* B1 In2 N3 (Cmc2_1, #36): PBE (remark: doubtful: it includes the strain energy of another functional's geometry) energy relative to the composition-weighted average of InN and BN in their P63mc forms 226.4 meV per atom